Calculated properties

1. gaseous Ga(NH3), name: amminegallium: binary-encounter-Bethe (BEB) theory on Hartree-Fock orbitals with an ωB97M-V threshold (remark: this method missed its lab check) maximum total EI cross section 8.04 Å²
2. gaseous AlMe2(tBu), name: (tert-butyl)dimethylaluminium: binary-encounter-Bethe (BEB) theory on G0W0 levels//ωB97X-D3(BJ) (remark: this method missed its lab check) maximum total EI cross section 22.1 Å²
3. gaseous GaMe2(OSiMe3), name: dimethyl(trimethylsiloxo)gallium: binary-encounter-Bethe (BEB) theory on G0W0 levels//ωB97X-D3(BJ) (remark: this method missed its lab check) maximum total EI cross section 24.3 Å²
4. gaseous P(NMe2)3, name: tris(dimethylamino)phosphine: binary-encounter-Bethe (BEB) theory on G0W0 levels//ωB97X-D3(BJ) (remark: this method missed its lab check) maximum total EI cross section 30.0 Å²